DFT results

Within r2SCAN+rVV10, a surface Cu atom (bonded to 9 Cu, and to Sn of the adsorbate; level with the adsorbate-free surface's top heavy atom; one of 2 alike) beside intact adsorbed Sn(NMe2)4 on clean Cu(111) (adsorbed at a surface density of 0.67 × 10¹⁴ per cm²) (remark: partly dissociated, with a bond stretched by over 18%; at best metastable, as a reacted form is lower) is found to have a smallest bonded Cu–Cu distance of 2.49 Å, a longest Cu–Cu bond length of 2.58 Å and a Cu(surface)-Sn(adsorbate) bond distance of 2.71 Å.